Calculated properties

At the DD-PBE0 level, Pd substituting for Si in Bi4Si3O12 (space group I-43d) (1 in 6) shows a calculated energy separation between the highest filled and lowest empty states of 2.268 eV, a total magnetic moment per cell of 2 μ_B and a maximum spin magnetic moment on a single atom of 0.741 μ_B.
According to LDA, tellurium on the antimony site (site 3 of 7) in In2Ga2Al3Sb7 (space group P1) (1 out of 14) has a calculated energy separation between the highest filled and lowest empty states of 0.000 eV.
According to r²SCAN, silicon on the nitrogen site (6-fold site) in CaTiN2 (space group Pmmn) (1 out of 16) has a calculated energy separation between the highest filled and lowest empty states of 0.137 eV.
According to HSE06, sulfur on the nitrogen site in pyrite-type palladium pernitride (1 out of 32) has a calculated energy separation between the highest filled and lowest empty states of 0.000 eV.
At the HSE06 level, antimony on the magnesium site in ordered Mg0.5Cd0.25Hg0.25Se (space group I-42m) (25% Sb doping) shows a calculated energy separation between the highest filled and lowest empty states of 0.000 eV.
According to PBEsol, Cd substituting for Zn in ZnIn2SnAs4 (space group I-42m) (1 in 4) has a calculated energy separation between the highest filled and lowest empty states of 0.000 eV.
According to vdW-DF-cx, Cd4Hg2S5Se (space group P3m1) has a calculated energy separation between the highest filled and lowest empty states of 0.000 eV.
At the PBEsol level, a neutral Au vacancy in SrAuBi (space group P63mc) (24-atom cell) shows a calculated energy separation between the highest filled and lowest empty states of 0.000 eV.
At the LDA level, a neutral missing aluminum atom (site 2 of 6) in Al6BP7 (space group R3m) (calculated in a cell of 42 atoms) shows a calculated energy separation between the highest filled and lowest empty states of 0.000 eV.
According to LDA, CuHg2AlTe4 (space group Pmn21) has a calculated energy separation between the highest filled and lowest empty states of 0.037 eV.
At the HSE06 level, a neutral missing phosphorus atom (site 1 of 2) in In3PAsSb (space group P-4m2) (calculated in a cell of 24 atoms) shows a calculated energy separation between the highest filled and lowest empty states of 0.000 eV.
According to vdW-DF3-opt1, Hg substituting for In (site 4 of 7) in In7GaAs6Sb2 (space group Pm) (14.3% Hg) has a calculated energy separation between the highest filled and lowest empty states of 0.000 eV.
At the HSE06 level, Si8CGe7 (space group Pmm2) shows a calculated energy separation between the highest filled and lowest empty states of 0.107 eV.
At the r²SCAN+D4 level, a neutral missing antimony atom (site 2 of 6) in ordered In0.875Ga0.125Sb (space group Pmm2) (calculated in a cell of 32 atoms) shows a calculated energy separation between the highest filled and lowest empty states of 0.000 eV.
According to B1WC, Cs2MnBr6 (space group Fm-3m) has a calculated energy separation between the highest filled and lowest empty states of 1.417 eV and a maximum spin magnetic moment on a single atom of 3.363 μ_B.
At the LDA level, HfSiS (space group P4/nmm) shows a calculated energy separation between the highest filled and lowest empty states of 0.000 eV.
According to HSE06+D3(BJ), lithium on the antimony site (site 2 of 3) in SbTe (space group P-3m1) (1 out of 24) has a calculated energy separation between the highest filled and lowest empty states of 0.000 eV.
According to HSE06, tin on the phosphorus site (next to 4 Ga) in Ga2Al4N3P3 (space group P3m1) (1 out of 12) has a calculated energy separation between the highest filled and lowest empty states of 0.000 eV.
At the HISS level, antimony on the selenium site (site 2 of 4) in SiSe2 (silicon diselenide) (space group P2_1/c) (1 out of 16) shows a calculated energy separation between the highest filled and lowest empty states of 1.540 eV, a total magnetic moment per cell of 1 μ_B and a maximum spin magnetic moment on a single atom of 0.349 μ_B.
At the HSE06 level, bismuth on the tellurium site (site 2 of 8) in ordered Hg0.625Zn0.375Te (space group P1) (1 out of 16) shows a calculated energy separation between the highest filled and lowest empty states of 0.000 eV.
According to B3PW91, a neutral missing arsenic atom in ordered AlP0.75As0.25 (space group Amm2) (calculated in a cell of 32 atoms) (remark: doubtful) has a calculated energy separation between the highest filled and lowest empty states of 0.000 eV, a total magnetic moment per cell of 0.500 μ_B and a maximum spin magnetic moment on a single atom of 0.045 μ_B.
According to PBEsol, antimony on the germanium site (site 1 of 2) in BeCdGe2As4 (space group I-4) (1 out of 10) (remark: doubtful: the moment doesn't fit the electron count, so bands are partly filled on this k-mesh) has a calculated energy separation between the highest filled and lowest empty states of 0.000 eV.
According to HSE06, a neutral missing germanium atom (site 7 of 7) in Ge7C (space group Imm2) (calculated in a cell of 32 atoms) has a calculated energy separation between the highest filled and lowest empty states of 0.000 eV.
According to HSE06, arsenic on the selenium site (site 4 of 6) in Cd5HgSe6 (space group Cm) (1 out of 18) has a calculated energy separation between the highest filled and lowest empty states of 0.397 eV, a total magnetic moment per cell of 1 μ_B and a maximum spin magnetic moment on a single atom of 0.387 μ_B.
At the WC level, a neutral Cd vacancy in Lu4PtCd (space group F-43m) (24-atom cell) shows a calculated energy separation between the highest filled and lowest empty states of 0.000 eV.
According to PBEsol, neutral hydrogen in an interstitial position in Y3In3TiS8 (space group R-3m) (calculated in a cell of 30 atoms) has a calculated energy separation between the highest filled and lowest empty states of 0.000 eV.
According to HSE06, a neutral missing germanium atom (site 6 of 6) in SnSi2Ge3 (space group Pmm2) (calculated in a cell of 24 atoms) has a calculated energy separation between the highest filled and lowest empty states of 0.000 eV.
At the rVV10 level, lead on the tin site in SnSe5 (space group C2/m) (1 out of 6) shows a calculated energy separation between the highest filled and lowest empty states of 0.000 eV.
At the HSE06 level, a neutral missing silicon atom (site 1 of 5) in ordered Sn0.25Si0.75 (space group P-4m2) (calculated in a cell of 24 atoms) shows a calculated energy separation between the highest filled and lowest empty states of 0.000 eV.
According to PBEsol, a neutral Sb vacancy (site 2 of 6) in Ga7AlAs2Sb6 (space group Pm) (32-atom cell) has a calculated energy separation between the highest filled and lowest empty states of 0.000 eV.
According to N12, a neutral missing hydrogen atom (site 2 of 2) in HfSeH2 (space group R3m) (calculated in a cell of 32 atoms) has a calculated energy separation between the highest filled and lowest empty states of 0.000 eV.
According to HSE06, a neutral Se-on-Pb antisite (next to 6 Se) in Pb3Sn2SSe4 (space group I4/mmm) (30-atom cell) has a calculated energy separation between the highest filled and lowest empty states of 0.000 eV.